transition-state theory on optB88-vdW//r2SCAN+rVV10 (no better than guessing on published processes) gives the initial uptake of tris(acetylacetonato)ruthenium with no inhibitor on amorphous MoO3 with 4.1 OH per nm² (a model of molybdenum's native oxide) versus amorphous Si3N4 with 4.3 NH2 and 4.3 NH per nm² (precursor at 10 Pa) (remark: r2SCAN+rVV10 missed its lab check on sticking probabilities; first steps on ideal surfaces, not a film's selectivity; one patch of a glass that a learned potential made; the slab has a lower form; this approach missed its lab check on selectivity; uptake on oxidised Mo is rough) a decades of uptake selectivity, oxidised Mo over Si3N4, at 150 °C of 10.5, a decades of uptake selectivity, oxidised Mo over Si3N4, at 250 °C of 9.7 and a decades of uptake selectivity, oxidised Mo over Si3N4, at 350 °C of 8.2.